Computed values

adsorbate-free Mo(110) paired with hydroxylated monoclinic-phase ZrO₂(1̄11) bearing 4.5 bridging OH per square nanometre, initial uptake of MoO2Cl2 after the inhibitor butanal (100 Pa; a full layer wherever it stays), precursor partial pressure 10 Pa; transition-state theory on optB88-vdW//r2SCAN+rVV10 (no better than guessing on published processes) (remark: r2SCAN+rVV10 missed its lab check on sticking probabilities; first steps on ideal surfaces, not a film's selectivity; the limits are for a further step that takes 1 s or no time; this approach missed its lab check on selectivity; uptake on Mo(110) is rough; uptake on ZrO2 is rough); lower bound on log10 of the ratio of uptake rates, Mo(110) to ZrO₂, at 550 °C -11.2; log10(uptake rate on Mo(110) / uptake rate on ZrO₂) at 550 °C, upper limit -9.0